Calculated properties

Compound  System  Theory  Remark  Mean initial-state ΔE_B(O 1s) relative to the same atoms with no defect [eV]
indium gallium oxide (amorphous, 3 In per 1 Ga)  13 O atoms (those within 4 Å of the defect) at an O vacancy holding one H (charge -1; as H on metal; the missing O was bonded to 3 In and 1 Ga; nearest metals In at 2.1 Å, Ga at 2.2 Å, In at 2.5 Å, In at 2.7 Å and In at 3.7 Å)  DFT (r2SCAN)  not checked against measurements; a learned potential made the glass; it may ionize in a larger cell; metals trap two of the electrons, and in HSE06 such forms are almost never as stable as charge +1; without the cell's charged background, about 0.2 eV higher per unit of positive charge  -0.23